DFT results

At the rVV10 level, a (010) film of Ca2PdCd (about 8 Å thick (on the ordered crystal's own axes)) shows a density of states N(E) averaged over approximately EF ± 0.2 eV of 0.618 states/eV per atom.

According to PBE, GeSiCSn (R3m, rhombohedral) has a density of states N(E) averaged over approximately EF ± 0.2 eV of 0.036 states/eV per atom.

According to PBE, L12 YIn3 (remark: doubtful) has a density of states N(E) averaged over approximately EF ± 0.2 eV of 0.472 states/eV per atom and an avg. Fermi velocity vF of 6.353 10⁵ m/s.

According to PBE, ZrTiGeSi3(100) (C2, monoclinic) (thickness t = 4.3 Å) has a density of states N(E) averaged over approximately EF ± 0.2 eV of 0.488 states/eV per atom.

At the r2SCAN level, YVS6 (Pm) shows a density of states N(E) averaged over approximately EF ± 0.2 eV of 0.273 states/eV per atom.

According to LDA, Ga2SbAs (P4mm, tetragonal) (remark: doubtful) has a density of states N(E) averaged over approximately EF ± 0.2 eV of 0.248 states/eV per atom and an avg. Fermi velocity vF of 5.261 10⁵ m/s.

At the revPBE level, Ru(111) (Fm-3m, cubic) (thickness t = 6.5 Å) shows a density of states N(E) averaged over approximately EF ± 0.2 eV of 0.946 states/eV per atom.

At the PBEsol level, a film with its surfaces parallel to the (11-20) planes of AlB2 (around 8 Å in thickness) shows a density of states N(E) averaged over approximately EF ± 0.2 eV of 0.176 states/eV per atom.

According to PBE, GaAlPSb(11-20) (R3m, rhombohedral) (thickness t = 6.1 Å) has a density of states N(E) averaged over approximately EF ± 0.2 eV of 0.232 states/eV per atom.

According to WC, Ru2CoCuAl2(100) (Cmmm, orthorhombic) (thickness t = 6.2 Å) has a density of states N(E) averaged over approximately EF ± 0.2 eV of 1.188 states/eV per atom, a spin polarisation near the Fermi level of -24.26 % and a largest single-site spin moment (m_max) of 1.543 μ_B.

According to RPBE, PtAu3(010) (C2/m, monoclinic) (thickness t = 7.1 Å) has a density of states N(E) averaged over approximately EF ± 0.2 eV of 0.390 states/eV per atom.

At the PBE level, TaV(100) (P2_1/m, monoclinic) (thickness t = 8.3 Å) shows a density of states N(E) averaged over approximately EF ± 0.2 eV of 1.631 states/eV per atom.

According to PBE, Pd(001) (thickness t = 7.8 Å) has a density of states N(E) averaged over approximately EF ± 0.2 eV of 2.170 states/eV per atom.

According to PBEsol, CdO (Fm-3m, cubic) has a density of states N(E) averaged over approximately EF ± 0.2 eV of 0.048 states/eV per atom.

According to LDA, a nanosheet of HfVTe4 (P2/m, monoclinic) (2 ML) has a density of states N(E) averaged over approximately EF ± 0.2 eV of 0.588 states/eV per atom, a spin polarisation near the Fermi level of 50.39 % and a largest single-site spin moment (m_max) of 1.175 μ_B.

According to r2SCAN, a film with its surfaces parallel to the (100) planes of WGeSi (ca. 8 Å thick, outermost germanium exchanged for platinum) has a density of states N(E) averaged over approximately EF ± 0.2 eV of 0.688 states/eV per atom.

At the r2SCAN level, TiTaSi4 (Amm2, orthorhombic) shows a density of states N(E) averaged over approximately EF ± 0.2 eV of 0.404 states/eV per atom.

According to PBEsol, GaAl (Aem2) has a density of states N(E) averaged over approximately EF ± 0.2 eV of 0.170 states/eV per atom.

According to RPBE, fluorite-type CoSi2(111) (Fm-3m, cubic) (thickness t = 18.4 Å) has a density of states N(E) averaged over approximately EF ± 0.2 eV of 0.476 states/eV per atom.

According to PBE, CoCuAl(110) (F-43m, cubic) (thickness t = 3.9 Å) has a density of states N(E) averaged over approximately EF ± 0.2 eV of 0.970 states/eV per atom, a spin polarisation near the Fermi level of -53.80 % and a largest single-site spin moment (m_max) of 0.878 μ_B.

According to PBEsol, FeNiB2 (Amm2, orthorhombic) has a density of states N(E) averaged over approximately EF ± 0.2 eV of 0.455 states/eV per atom, an avg. Fermi velocity vF of 3.009 10⁵ m/s, a spin polarisation near the Fermi level of 6.23 % and a largest single-site spin moment (m_max) of 0.897 μ_B.

According to PBE, ZrTi3N4(010) (C2/m, monoclinic) (thickness t = 6.1 Å) has a density of states N(E) averaged over approximately EF ± 0.2 eV of 0.514 states/eV per atom.

At the PBEsol level, ZrTiSi4(010) (Amm2, orthorhombic) (thickness t = 5.4 Å) shows a density of states N(E) averaged over approximately EF ± 0.2 eV of 0.793 states/eV per atom.

At the PBE level, TiTa2(0001) (P-3m1, trigonal) (thickness t = 8.5 Å) shows a density of states N(E) averaged over approximately EF ± 0.2 eV of 1.673 states/eV per atom.